Simulation summary

formula	symmetry	functional	result
AgSn3Se6	R3	r²SCAN+rVV10	elastic constant C11 95.6 GPa; elastic constant C12 48.6 GPa; elastic constant C13 29.9 GPa; elastic constant C33 59.0 GPa; elastic constant C44 12.7 GPa; elastic constant C14 -0.8 GPa
Ga2 Ge1 N4 Zn1	I-42m	DFT (r2SCAN)	E_f -0.5 eV/atom
Fr3 O3 Tc1	P2_1/m	r²SCAN+rVV10	average on-site plus induced spin moment μs per Tc 2 Bohr magnetons
Sb2OF8	P2/c	r²SCAN+rVV10	mean atomic volume 14 Å^3/atom
Mo1 Pt3 W1	C2/m	DFT (r2SCAN)	R at λ = 450 nm 60 %; R at λ = 550 nm 62 %; R at λ = 633 nm 64 %; R at λ = 650 nm 64 %
Cu1 Pa1 S4 Sr1	P2_1/m	DFT (r2SCAN)	computed smallest valence-to-conduction band separation at the same k-point 0.78 eV; computed fundamental gap including spin–orbit effects 0.54 eV
Li2 Ni1 Pb2 Pd1 Sc2	P-4m2	r²SCAN shifted to the HSE06 gap	computed E_onset − Eg 0.52 eV; direct-transition absorption onset at α = 10 × 10⁴ cm⁻¹ 1.05 eV; linear absorption coefficient (direct transitions, 589 nm) 53 per μm; limiting efficiency of a 0.5-micrometre-thick solar cell based on the direct absorption spectrum 4.8 %
La3 Sb1 Sn1	Cmmm	r²SCAN+rVV10	shear modulus G 29.9 GPa; modulus of elasticity 75.8 GPa; ν 0.27; D_calc 6.59 g/cc; incompressibility K 53.8 GPa; universal elastic anisotropy index 0.09
S3 Se2 Si1 Y6	C2/m	DFT (r2SCAN)	g(EF) 0.34 per eV per atom
Nb1 O6 Pu1 Rb1	C2	DFT (r2SCAN)	density-of-states mass of conduction electrons 17 m₀; CB effective density of states at 300 K 1.7e+21 cm⁻³; energy difference from the first conduction band to the next with the same spin 0.34 eV; separation between Ec↑ and Ec↓ 0.45 eV; hole eff. mass 10 m₀; hole DOS effective mass 10 m₀
K3 S8 Sc3 Sn1	R-3m	hybrid DFT (HSE06)	computed smallest valence-to-conduction band separation at the same k-point 1.51 eV; computed fundamental gap including spin–orbit effects 1.48 eV; computed lowest direct energy gap with spin–orbit effects 1.48 eV
TlPuBr6	R-3	r²SCAN+rVV10	mean net atomic charge of Tl from Bader analysis 0.78 e; mean net atomic charge of Pu from Bader analysis 2.04 e; mean net atomic charge of Br from Bader analysis -0.47 e